Relaxed structures from a DFT study of these cases:
- a regular Si-Si bond with added H near the interface of SiO2 on relaxed Si0.5Ge0.5(001)
- a regular Si-Si bond near the interface of SiO2 on relaxed Si0.5Ge0.5(001)

They can include metastable forms and reference structures, such as a clean host or a free molecule. Learned potentials proposed many of the starting structures, and made any amorphous part.

A periodic cell (Ge47H5O72Si89, charge +1), relaxed in r2SCAN:
213
Lattice="11.1006 0 0 0 11.1006 0 0.0499 0.6202 30.3851" pbc="T T T"
O 10.437 5.536 0.113
O 10.976 0.401 0.285
O 5.349 9.191 0.403
O 3.529 10.99 0.43
Ge 6.655 1.151 0.51
Ge 1.679 7.339 0.464
Si 6.643 6.328 0.722
Si 0.976 1.498 0.818
Si 4.717 4.808 0.823
Si 9.953 10.307 0.783
Si 9.539 4.452 0.929
Si 5.846 8.316 1.702
Si 2.716 0.328 1.825
Ge 5.648 2.903 1.933
Si 2.821 5.76 1.892
Ge 0.111 8.59 1.916
Si 8.252 0.169 2.038
Ge 10.979 3.042 2.133
Si 8.198 5.658 2.325
Ge 4.251 7.183 3.23
Ge 4.124 1.584 3.303
Si 1.458 4.381 3.329
Ge 9.738 7.193 3.345
Si 6.993 9.746 3.29
Si 1.542 9.901 3.299
Ge 9.601 1.568 3.47
Si 6.943 4.177 3.557
Ge 5.546 11.18 4.644
Ge 0.047 0.124 4.702
Si 2.795 2.995 4.722
Ge 0.034 5.73 4.723
Si 2.862 8.534 4.698
Ge 5.516 5.678 4.75
Si 8.375 8.531 4.766
Si 8.33 2.92 4.931
Ge 1.436 1.566 6.101
Ge 1.467 7.133 6.099
Ge 7.001 7.085 6.11
Si 4.17 9.88 6.115
Si 9.733 9.887 6.136
Ge 6.935 1.461 6.161
Si 4.118 4.337 6.153
Si 9.739 4.353 6.158
Ge 0.042 2.974 7.521
Ge 5.551 2.952 7.515
Si 2.768 5.699 7.52
Si 8.351 5.69 7.523
Ge 0.043 8.527 7.518
Ge 5.588 8.525 7.496
Si 2.797 11.241 7.492
Si 8.354 11.211 7.53
Ge 4.138 1.546 8.911
Ge 9.714 1.546 8.895
Si 1.431 4.335 8.915
Si 6.991 4.313 8.897
Ge 4.157 7.108 8.88
Ge 9.706 7.105 8.905
Si 1.451 9.889 8.91
Si 6.99 9.871 8.908
Si 2.796 2.978 10.287
Si 8.362 2.957 10.278
Ge 5.563 5.684 10.269
Ge 11.102 5.669 10.296
Si 2.808 8.511 10.287
Si 8.328 8.514 10.281
Ge 0.036 11.246 10.304
Ge 5.586 11.246 10.295
Si 9.688 9.871 11.645
Ge 1.452 1.59 11.703
Ge 7.009 1.577 11.696
Si 4.153 4.334 11.669
Si 9.698 4.301 11.69
Ge 1.44 7.071 11.668
Ge 6.965 7.103 11.673
Si 4.175 9.873 11.665
Si 8.315 5.666 13.032
Ge 11.072 8.475 12.995
Si 2.847 11.258 13.034
Ge 0.032 2.998 13.12
Ge 5.603 3.043 13.063
Si 2.775 5.64 13.082
Ge 5.542 8.502 13.086
Si 8.371 11.236 13.061
Si 1.391 9.879 14.272
Ge 4.257 1.577 14.428
Ge 9.707 6.998 14.415
Si 7.027 9.841 14.42
Ge 9.705 1.571 14.478
Si 6.94 4.445 14.514
Ge 4.076 7.082 14.469
Si 1.454 4.315 14.57
Si 2.625 8.514 15.726
Si 8.322 3.033 15.806
Si 8.382 8.456 15.774
Ge 0.078 11.208 15.776
Ge 5.711 11.237 15.816
Si 2.823 2.86 15.9
Ge 0.052 5.737 15.969
Ge 5.515 5.833 15.966
Ge 3.746 10.247 16.866
Si 2.005 0.838 16.975
Si 10.187 9.399 16.958
Si 0.835 7.753 17.092
Si 7.131 1.56 17.154
Si 4.221 4.255 17.249
Ge 9.817 4.154 17.333
Si 6.951 7.311 17.277
H 10.809 3.083 17.809
O 8.366 0.914 18.059
O 7.632 6.195 18.239
O 6.371 8.452 18.323
H 3.935 9.863 18.327
Si 5.491 2.626 18.415
O 3.281 5.07 18.374
O 9.785 9.826 18.505
O 1.821 0.732 18.637
O 1.057 7.652 18.742
O 4.326 1.541 18.825
Si 8.799 5.455 19.072
Si 8.899 10.993 19.191
O 0.873 5.183 19.525
Si 2.884 1.54 19.558
O 2.223 2.994 19.624
Si 2.356 4.574 19.613
O 9.832 6.6 19.608
O 6.155 3.11 19.817
Si 0.333 6.681 19.815
Si 6.539 9.095 19.801
O 7.57 10.334 19.848
O 9.834 0.667 20.286
O 5.09 9.61 20.348
O 8.103 4.77 20.378
Si 6.662 4.212 20.863
O 5.547 5.383 20.927
O 7.062 7.981 20.88
O 2.959 4.989 21.047
O 3.144 1.014 21.05
O 3.867 7.411 21.12
O 0.684 7.128 21.325
Si 4.168 5.892 21.578
Si 4.296 8.899 21.576
Si 10.386 11.388 21.765
O 2.996 9.719 22.045
O 9.895 9.865 21.979
O 0.884 11.404 22.045
Si 2.483 11.249 22.228
O 6.803 3.477 22.287
Si 6.822 7.97 22.483
O 5.396 8.71 22.78
O 9.703 1.254 22.858
Si 0.521 6.881 22.905
O 6.826 6.458 23.044
O 4.166 5.77 23.199
O 11.011 5.428 23.267
O 7.98 8.707 23.295
Si 9.527 9.097 23.337
O 10.57 7.908 23.54
O 3.025 0.646 23.674
O 1.931 7.059 23.668
Si 6.484 3.056 23.805
O 5.062 2.312 23.955
Si 9.186 1.959 24.207
O 9.673 3.474 24.166
O 7.575 1.966 24.283
Si 3.179 6.321 24.356
Si 10.069 4.974 24.497
Si 7.149 5.919 24.535
O 9.644 10.026 24.617
Si 3.97 1.415 24.732
O 6.547 4.42 24.702
O 8.749 5.884 24.701
O 2.713 5.067 25.265
O 3.933 7.383 25.313
O 3.027 2.459 25.541
O 9.748 1.282 25.57
O 6.518 6.955 25.629
O 4.657 11.531 25.838
O 10.88 5.044 25.893
Si 10.149 10.849 25.865
O 0.657 10.722 26.03
Si 3.141 3.884 26.251
Si 5.182 7.582 26.313
O 5.252 9.13 26.772
O 4.628 4.15 26.867
Si 4.486 10.529 27.11
O 9.466 10.235 27.203
O 2.901 10.26 27.314
Si 1.444 10.91 27.432
Si 10.604 5.009 27.471
O 2.251 3.872 27.597
O 4.954 6.676 27.666
O 1.444 1.381 27.779
O 9.084 5.48 27.811
Si 5.187 5.126 27.997
O 10.849 3.498 28.05
O 0.554 6.034 28.175
Si 1.215 2.862 28.324
O 6.666 4.671 28.364
O 5.006 11.154 28.53
Si 10.142 9.691 28.565
O 0.61 10.145 28.588
O 10.18 8.091 28.734
Si 7.991 5.368 28.99
H 3.404 4.521 29.354
Si 0.15 7.043 29.385
O 4.303 4.892 29.463
O 7.464 6.785 29.621
H 7.411 2.294 29.653
O 9.328 10.335 29.797
O 1.625 2.919 29.886
O 8.592 4.417 30.164
Si 5.042 11.269 30.17
H 2.782 8.929 30.319

A periodic cell (Ge47H5O72Si89, charge +1), relaxed in r2SCAN:
213
Lattice="11.1006 0 0 0 11.1006 0 0.0499 0.6202 30.3851" pbc="T T T"
O 10.422 5.479 0.064
O 10.977 0.384 0.302
O 5.395 9.183 0.397
O 3.536 10.944 0.45
Ge 6.639 1.161 0.515
Ge 1.665 7.341 0.474
Si 4.674 4.771 0.695
Si 0.988 1.483 0.805
Si 6.591 6.325 0.85
Si 9.935 10.317 0.802
Si 9.544 4.414 0.925
Si 5.845 8.359 1.745
Si 2.723 0.323 1.829
Ge 5.634 2.935 1.909
Si 2.852 5.768 1.876
Ge 0.101 8.596 1.92
Si 8.242 0.193 2.047
Ge 11.001 3.029 2.131
Si 8.233 5.645 2.335
Ge 4.235 7.197 3.238
Ge 4.13 1.601 3.292
Si 1.471 4.399 3.315
Si 6.997 9.777 3.315
Si 1.537 9.91 3.303
Ge 9.747 7.199 3.357
Ge 9.604 1.581 3.477
Si 6.934 4.175 3.549
Ge 0.045 0.132 4.707
Ge 5.54 0.104 4.654
Si 2.795 3.004 4.713
Ge 0.046 5.733 4.725
Ge 5.518 5.689 4.745
Si 2.859 8.551 4.707
Si 8.375 8.536 4.773
Si 8.33 2.935 4.931
Ge 1.438 1.577 6.099
Si 4.119 4.345 6.147
Ge 1.47 7.14 6.103
Ge 6.998 7.093 6.113
Si 4.168 9.896 6.121
Si 9.735 9.894 6.14
Ge 6.938 1.476 6.166
Si 9.741 4.363 6.159
Si 2.796 0.153 7.496
Ge 0.043 2.981 7.521
Ge 5.551 2.964 7.516
Si 2.772 5.705 7.52
Si 8.352 5.699 7.524
Ge 0.045 8.533 7.522
Ge 5.586 8.535 7.497
Si 8.354 11.219 7.532
Ge 4.139 1.556 8.913
Ge 9.716 1.553 8.896
Si 1.433 4.342 8.915
Si 6.993 4.322 8.898
Ge 4.158 7.115 8.881
Ge 9.706 7.113 8.907
Si 1.452 9.898 8.912
Si 6.99 9.878 8.909
Si 2.796 2.986 10.289
Si 8.363 2.963 10.278
Ge 5.565 5.692 10.27
Ge 11.103 5.675 10.296
Si 2.809 8.517 10.287
Si 8.329 8.521 10.283
Ge 0.037 11.253 10.306
Ge 5.586 11.254 10.296
Si 9.689 9.877 11.646
Ge 1.453 1.596 11.704
Ge 7.011 1.583 11.696
Si 4.154 4.341 11.669
Si 9.7 4.306 11.69
Ge 1.441 7.077 11.667
Ge 6.967 7.109 11.675
Si 4.176 9.879 11.665
Si 8.316 5.67 13.033
Ge 11.073 8.481 12.994
Si 2.849 11.263 13.034
Ge 0.033 3.003 13.12
Ge 5.604 3.048 13.063
Si 2.776 5.646 13.082
Ge 5.543 8.508 13.086
Si 8.372 11.241 13.061
Si 1.393 9.883 14.271
Ge 4.259 1.58 14.428
Ge 9.71 7.002 14.414
Si 7.029 9.845 14.419
Ge 9.706 1.575 14.479
Si 6.941 4.448 14.515
Ge 4.077 7.087 14.468
Si 1.456 4.319 14.57
Si 2.627 8.519 15.725
Si 8.323 3.035 15.807
Si 8.384 8.459 15.771
Ge 0.08 11.212 15.775
Ge 5.713 11.241 15.816
Si 2.825 2.863 15.899
Ge 0.054 5.74 15.968
Ge 5.514 5.835 15.964
Ge 3.749 10.25 16.866
Si 2.007 0.841 16.976
Si 10.19 9.403 16.955
Si 0.837 7.756 17.09
Si 7.132 1.562 17.157
Si 4.221 4.258 17.249
Ge 9.819 4.157 17.332
Si 6.951 7.314 17.271
H 10.811 3.086 17.806
O 8.364 0.915 18.064
O 7.63 6.195 18.231
O 6.371 8.456 18.314
H 3.938 9.866 18.326
Si 5.492 2.629 18.417
O 3.274 5.071 18.368
O 9.79 9.829 18.501
O 1.824 0.732 18.637
O 1.059 7.656 18.739
O 4.324 1.548 18.827
Si 8.799 5.46 19.067
Si 8.902 10.992 19.193
O 0.868 5.187 19.521
Si 2.882 1.543 19.56
O 2.215 2.995 19.619
Si 2.35 4.575 19.608
O 9.83 6.609 19.597
O 6.165 3.107 19.816
Si 0.33 6.686 19.811
Si 6.54 9.091 19.796
O 7.577 10.324 19.85
O 9.836 0.661 20.291
O 5.095 9.613 20.343
O 8.106 4.775 20.374
Si 6.666 4.215 20.86
O 5.546 5.382 20.91
O 7.056 7.965 20.866
O 2.957 4.988 21.04
O 3.143 1.019 21.052
O 3.862 7.412 21.09
O 0.674 7.133 21.322
Si 4.168 5.896 21.56
Si 4.295 8.895 21.564
Si 10.391 11.378 21.768
O 2.999 9.719 22.037
O 9.909 9.852 21.979
O 0.888 11.403 22.047
Si 2.487 11.249 22.23
O 6.812 3.482 22.285
Si 6.819 7.95 22.47
O 5.392 8.688 22.768
O 9.698 1.231 22.866
Si 0.516 6.874 22.901
O 6.837 6.44 23.036
O 10.995 5.422 23.249
O 4.178 5.787 23.178
O 7.977 8.695 23.271
Si 9.522 9.083 23.331
O 10.568 7.899 23.549
O 3.026 0.638 23.678
O 1.929 7.045 23.656
Si 6.481 3.053 23.798
O 5.068 2.293 23.926
Si 9.183 1.945 24.21
O 9.688 3.453 24.164
O 7.574 1.968 24.284
Si 3.184 6.313 24.342
Si 10.066 4.959 24.485
Si 7.138 5.909 24.536
O 9.611 10.006 24.62
Si 3.982 1.41 24.729
O 6.527 4.413 24.701
O 8.741 5.857 24.71
O 2.731 5.044 25.224
O 3.926 7.379 25.304
O 9.733 1.26 25.578
O 3.062 2.451 25.552
O 6.513 6.962 25.615
O 4.673 11.523 25.831
O 10.892 5.027 25.874
Si 10.128 10.825 25.862
O 0.634 10.68 26.026
Si 3.135 3.887 26.257
Si 5.17 7.574 26.311
O 5.242 9.13 26.758
O 4.578 4.184 26.936
Si 4.484 10.528 27.104
O 9.443 10.204 27.205
O 2.892 10.29 27.317
Si 1.417 10.895 27.427
O 2.127 3.866 27.501
Si 10.635 5.021 27.45
O 4.952 6.71 27.674
O 1.334 1.359 27.781
O 9.094 5.477 27.778
O 10.817 3.541 28.111
Si 5.088 5.158 28.107
O 0.518 6.136 28.112
Si 1.186 2.862 28.319
O 6.638 4.738 28.35
O 5.009 11.138 28.532
Si 10.111 9.702 28.582
O 0.594 10.067 28.567
Si 8.01 5.272 28.929
O 10.035 8.094 28.867
Si 0.133 7.054 29.393
H 8.339 7.489 29.441
O 4.33 4.987 29.525
H 7.404 2.273 29.649
O 7.603 6.842 29.578
O 9.301 10.382 29.798
O 1.614 2.876 29.87
O 8.557 4.403 30.167
Si 5.048 11.26 30.17
H 2.735 8.942 30.289

A periodic cell (Ge47H5O72Si89, charge +1), relaxed in r2SCAN:
213
Lattice="11.1006 0 0 0 11.1006 0 0.0499 0.6202 30.3851" pbc="T T T"
O 10.432 5.542 0.108
O 5.556 9.125 0.21
O 10.98 0.344 0.316
Ge 6.678 1.213 0.528
Ge 1.674 7.321 0.474
O 3.659 10.768 0.598
Si 4.677 4.768 0.706
Si 1.013 1.433 0.78
Si 6.634 6.232 0.778
Si 9.942 10.268 0.799
Si 9.544 4.433 0.894
Si 5.895 8.219 1.818
Si 2.73 0.276 1.87
Ge 5.609 2.933 1.938
Si 2.834 5.733 1.869
Ge 0.106 8.562 1.928
Si 8.254 0.168 2.039
Ge 11.011 3.011 2.079
Si 8.232 5.618 2.349
Ge 4.193 7.166 3.245
Ge 4.119 1.585 3.314
Si 1.451 4.377 3.311
Si 6.981 9.775 3.305
Si 1.514 9.887 3.325
Ge 9.738 7.178 3.362
Ge 9.611 1.582 3.455
Si 6.937 4.158 3.563
Ge 0.03 0.127 4.71
Si 2.779 2.996 4.719
Ge 0.035 5.713 4.728
Si 2.847 8.536 4.722
Ge 5.527 11.187 4.667
Ge 5.52 5.675 4.753
Si 8.366 8.523 4.768
Si 8.332 2.912 4.933
Ge 1.427 1.566 6.106
Ge 1.458 7.119 6.109
Ge 6.99 7.086 6.118
Si 4.16 9.879 6.133
Si 9.72 9.887 6.14
Ge 6.938 1.458 6.17
Si 4.107 4.335 6.151
Si 9.734 4.347 6.165
Ge 0.036 2.97 7.529
Ge 5.546 2.953 7.514
Si 2.764 5.694 7.529
Si 8.345 5.689 7.526
Ge 0.033 8.522 7.52
Ge 5.58 8.522 7.508
Si 2.787 11.243 7.501
Si 8.347 11.205 7.542
Ge 4.131 1.548 8.914
Ge 9.708 1.544 8.903
Si 1.425 4.332 8.923
Si 6.984 4.313 8.9
Ge 4.15 7.104 8.89
Ge 9.697 7.104 8.91
Si 1.441 9.888 8.913
Si 6.981 9.868 8.919
Si 2.79 2.978 10.295
Si 8.355 2.956 10.282
Ge 5.558 5.682 10.276
Ge 11.095 5.668 10.3
Si 2.799 8.51 10.29
Si 8.322 8.512 10.29
Ge 0.03 11.244 10.311
Ge 5.578 11.248 10.3
Ge 1.446 1.588 11.709
Ge 7.002 1.578 11.7
Si 4.147 4.334 11.675
Si 9.691 4.301 11.694
Ge 1.432 7.071 11.671
Ge 6.959 7.101 11.681
Si 4.167 9.874 11.669
Si 9.682 9.87 11.651
Si 8.309 5.665 13.039
Ge 11.067 8.475 13
Si 2.841 11.258 13.04
Ge 0.026 2.998 13.124
Ge 5.597 3.043 13.069
Si 2.769 5.641 13.086
Ge 5.535 8.504 13.09
Si 8.365 11.237 13.065
Si 1.386 9.879 14.277
Ge 4.251 1.577 14.433
Ge 9.703 6.997 14.419
Si 7.02 9.843 14.422
Ge 9.698 1.572 14.483
Si 6.933 4.445 14.521
Ge 4.068 7.084 14.472
Si 1.449 4.316 14.575
Si 2.619 8.516 15.732
Si 8.317 3.034 15.812
Si 8.378 8.458 15.772
Ge 0.073 11.21 15.779
Ge 5.705 11.239 15.82
Si 2.818 2.863 15.905
Ge 0.049 5.738 15.974
Ge 5.505 5.835 15.967
Ge 3.74 10.249 16.871
Si 2 0.841 16.978
Si 10.183 9.4 16.96
Si 0.831 7.754 17.099
Si 7.124 1.562 17.16
Ge 9.814 4.157 17.337
Si 4.211 4.262 17.257
Si 6.944 7.316 17.27
H 10.805 3.086 17.814
O 8.355 0.912 18.063
O 7.625 6.197 18.226
O 6.365 8.46 18.311
H 3.929 9.867 18.331
Si 5.486 2.634 18.421
O 3.263 5.074 18.375
O 9.782 9.828 18.505
O 1.815 0.735 18.638
O 1.054 7.659 18.748
O 4.314 1.554 18.824
Si 8.794 5.466 19.067
Si 8.894 10.992 19.195
O 0.861 5.196 19.541
Si 2.874 1.549 19.56
O 2.203 3 19.621
Si 2.342 4.58 19.62
O 9.823 6.617 19.594
O 6.16 3.11 19.819
Si 0.321 6.696 19.824
Si 6.533 9.09 19.796
O 7.57 10.324 19.853
O 9.83 0.669 20.285
O 5.088 9.613 20.34
O 8.1 4.782 20.371
Si 6.663 4.218 20.864
O 5.538 5.379 20.92
O 7.047 7.96 20.86
O 3.142 1.023 21.049
O 2.954 4.986 21.052
O 3.854 7.412 21.089
O 0.651 7.152 21.335
Si 4.162 5.9 21.57
Si 4.29 8.895 21.564
Si 10.386 11.394 21.766
O 2.998 9.725 22.039
O 9.887 9.877 21.988
O 0.885 11.402 22.036
Si 2.482 11.253 22.226
O 6.828 3.484 22.284
Si 6.813 7.942 22.465
O 5.389 8.685 22.764
O 9.712 1.266 22.857
Si 0.512 6.912 22.921
O 6.831 6.434 23.034
O 4.172 5.805 23.189
O 10.997 5.465 23.288
O 7.973 8.683 23.263
Si 9.506 9.107 23.343
O 10.583 7.954 23.575
O 3.018 0.654 23.672
O 1.937 7.086 23.652
Si 6.495 3.058 23.798
O 5.082 2.293 23.905
Si 9.199 1.972 24.207
O 9.68 3.486 24.153
O 7.588 1.974 24.289
Si 3.18 6.343 24.35
Si 10.06 4.985 24.513
Si 7.134 5.917 24.54
O 9.543 10.043 24.626
Si 3.98 1.437 24.709
O 6.531 4.417 24.7
O 8.735 5.885 24.72
O 2.715 5.081 25.233
O 3.92 7.411 25.313
O 3.072 2.489 25.525
O 9.771 1.291 25.567
O 6.5 6.975 25.607
O 4.67 11.539 25.81
O 10.865 5.029 25.91
Si 10.117 10.844 25.857
O 0.622 10.642 25.996
Si 3.132 3.916 26.254
Si 5.168 7.579 26.321
O 5.243 9.142 26.787
O 4.577 4.202 26.924
Si 4.468 10.543 27.069
O 9.443 10.258 27.216
O 2.886 10.306 27.296
Si 1.406 10.915 27.386
O 2.129 3.877 27.498
Si 10.605 5.028 27.491
O 1.336 1.392 27.667
O 4.954 6.714 27.68
O 9.103 5.553 27.831
O 10.802 3.531 28.126
Si 5.137 5.153 28.095
O 0.565 6.064 28.164
Si 1.178 2.862 28.285
O 6.686 4.719 28.261
O 4.995 11.165 28.514
Si 10.138 9.703 28.564
O 0.603 10.163 28.577
O 10.179 8.106 28.742
Si 7.965 5.397 28.959
Si 0.15 7.051 29.379
O 4.392 4.967 29.526
H 7.408 2.311 29.64
O 7.431 6.799 29.654
O 1.645 2.787 29.829
O 9.309 10.323 29.806
H 6.003 9.246 29.863
O 8.557 4.441 30.147
Si 5.083 11.355 30.131
H 2.768 8.933 30.346

A periodic cell (Ge47H5O72Si89, charge +1), relaxed in r2SCAN:
213
Lattice="11.1006 0 0 0 11.1006 0 0.0499 0.6202 30.3851" pbc="T T T"
O 10.947 0.39 0.316
O 5.399 9.197 0.403
O 3.555 10.973 0.432
Ge 1.66 7.305 0.483
Ge 6.628 1.138 0.611
Si 4.699 4.786 0.697
Si 6.614 6.316 0.744
Si 0.983 1.474 0.786
Si 9.939 10.285 0.803
Si 9.588 4.47 0.98
Si 5.855 8.317 1.72
Si 2.724 0.32 1.814
Si 2.858 5.744 1.877
Ge 0.11 8.576 1.925
Ge 5.617 2.953 1.953
Si 8.262 0.147 2.086
Ge 11.018 3.016 2.137
Si 8.189 5.657 2.326
Ge 4.239 7.191 3.229
Ge 4.124 1.578 3.303
Si 1.481 4.397 3.328
Si 6.983 9.735 3.32
Si 1.546 9.899 3.297
Ge 9.748 7.179 3.354
Ge 9.609 1.573 3.487
Si 6.947 4.171 3.572
Ge 0.059 0.123 4.707
Si 2.797 2.99 4.723
Ge 0.046 5.723 4.732
Ge 5.519 5.69 4.746
Si 2.866 8.538 4.702
Ge 5.542 11.181 4.659
Si 8.378 8.516 4.777
Si 8.338 2.925 4.946
Ge 1.443 1.565 6.11
Si 4.127 4.337 6.148
Ge 1.474 7.134 6.103
Ge 7.002 7.079 6.123
Si 4.169 9.88 6.127
Si 9.741 9.882 6.136
Ge 6.94 1.461 6.168
Si 9.749 4.353 6.171
Ge 0.05 2.971 7.53
Ge 5.556 2.954 7.517
Si 2.777 5.697 7.519
Si 8.357 5.688 7.531
Ge 0.05 8.525 7.523
Ge 5.591 8.524 7.503
Si 2.802 11.241 7.503
Si 8.36 11.206 7.531
Ge 4.145 1.548 8.916
Ge 9.72 1.542 8.899
Si 1.44 4.335 8.918
Si 6.997 4.311 8.902
Ge 4.163 7.105 8.885
Ge 9.712 7.106 8.91
Si 1.456 9.888 8.915
Si 6.996 9.869 8.912
Si 2.803 2.979 10.292
Si 8.368 2.953 10.281
Ge 5.57 5.683 10.273
Ge 11.11 5.668 10.297
Si 2.814 8.508 10.289
Si 8.334 8.514 10.286
Ge 0.042 11.244 10.309
Ge 5.594 11.247 10.298
Si 9.694 9.87 11.649
Ge 1.459 1.589 11.705
Ge 7.016 1.575 11.7
Si 4.16 4.333 11.673
Si 9.706 4.299 11.69
Ge 1.446 7.07 11.67
Ge 6.972 7.102 11.677
Si 4.183 9.872 11.665
Si 8.322 5.664 13.033
Ge 11.08 8.474 12.997
Si 2.855 11.257 13.034
Ge 0.039 2.997 13.121
Ge 5.61 3.042 13.066
Si 2.782 5.639 13.084
Ge 5.549 8.501 13.087
Si 8.378 11.235 13.065
Si 1.4 9.879 14.271
Ge 4.265 1.574 14.429
Ge 9.716 6.995 14.415
Si 7.034 9.839 14.421
Ge 9.712 1.571 14.48
Si 6.948 4.444 14.516
Ge 4.083 7.082 14.469
Si 1.462 4.313 14.572
Si 2.634 8.515 15.725
Si 8.329 3.032 15.809
Si 8.391 8.453 15.771
Ge 0.087 11.209 15.775
Ge 5.718 11.235 15.818
Si 2.832 2.858 15.9
Ge 0.061 5.735 15.969
Ge 5.52 5.832 15.965
Ge 3.754 10.246 16.868
Si 2.014 0.838 16.977
Si 10.196 9.399 16.953
Si 0.844 7.753 17.087
Si 7.137 1.559 17.156
Si 4.226 4.257 17.25
Ge 9.826 4.154 17.334
Si 6.958 7.31 17.272
H 10.818 3.082 17.809
O 8.372 0.912 18.058
O 7.634 6.189 18.23
O 6.381 8.454 18.314
H 3.943 9.861 18.328
Si 5.499 2.629 18.418
O 3.274 5.072 18.362
O 9.797 9.826 18.499
O 1.829 0.732 18.637
O 1.067 7.658 18.736
O 4.328 1.55 18.828
Si 8.807 5.46 19.067
Si 8.911 10.991 19.189
O 0.872 5.193 19.529
Si 2.886 1.546 19.56
O 2.217 2.999 19.615
Si 2.354 4.579 19.607
O 9.835 6.614 19.59
O 6.179 3.104 19.814
Si 0.334 6.694 19.811
Si 6.55 9.092 19.796
O 7.586 10.327 19.847
O 9.848 0.664 20.281
O 5.104 9.616 20.339
O 8.117 4.775 20.375
Si 6.676 4.213 20.86
O 5.555 5.379 20.903
O 7.067 7.97 20.867
O 2.967 4.992 21.037
O 3.146 1.024 21.052
O 3.878 7.414 21.087
O 0.672 7.155 21.318
Si 4.179 5.897 21.556
Si 4.306 8.898 21.561
Si 10.396 11.389 21.764
O 3.006 9.72 22.029
O 9.896 9.871 21.984
O 0.893 11.397 22.045
Si 2.493 11.248 22.228
O 6.821 3.484 22.285
Si 6.826 7.954 22.471
O 5.402 8.698 22.765
O 9.713 1.26 22.85
Si 0.522 6.899 22.899
O 6.831 6.443 23.035
O 10.988 5.453 23.242
O 4.188 5.788 23.173
O 7.988 8.684 23.279
Si 9.526 9.101 23.342
O 1.942 7.05 23.643
O 10.596 7.938 23.561
O 3.037 0.636 23.674
Si 6.493 3.055 23.8
O 5.079 2.296 23.926
O 9.685 3.481 24.149
Si 9.201 1.966 24.2
O 7.59 1.973 24.284
Si 3.193 6.316 24.335
Si 10.064 4.985 24.479
Si 7.137 5.917 24.536
O 9.594 10.034 24.625
Si 3.989 1.414 24.724
O 6.536 4.417 24.701
O 8.739 5.88 24.707
O 2.741 5.047 25.216
O 3.929 7.387 25.294
O 3.06 2.451 25.541
O 9.775 1.291 25.56
O 6.511 6.964 25.619
O 4.687 11.527 25.824
O 10.89 5.051 25.868
Si 10.142 10.85 25.859
O 0.647 10.67 26.015
Si 3.133 3.887 26.25
Si 5.165 7.571 26.314
O 5.233 9.127 26.767
O 4.578 4.155 26.933
Si 4.493 10.536 27.097
O 9.456 10.269 27.213
O 2.902 10.325 27.325
Si 10.636 5.051 27.445
Si 1.423 10.927 27.414
O 2.115 3.887 27.485
O 1.329 1.401 27.717
O 4.936 6.687 27.662
O 9.12 5.574 27.78
O 10.788 3.558 28.096
Si 5.117 5.136 28.085
O 0.574 6.096 28.128
O 6.692 4.731 28.241
Si 1.164 2.884 28.291
O 5.037 11.153 28.522
Si 10.138 9.718 28.568
O 0.607 10.161 28.589
O 10.17 8.118 28.741
Si 7.951 5.493 28.855
Si 0.143 7.058 29.361
O 4.409 4.941 29.526
O 7.484 6.819 29.641
H 7.462 2.279 29.747
O 1.585 2.87 29.846
O 9.313 10.345 29.806
H 8.174 3.497 30.083
O 8.558 4.42 30.083
Si 5.055 11.254 30.153
H 2.733 8.91 30.307
O 10.399 6.11 30.382
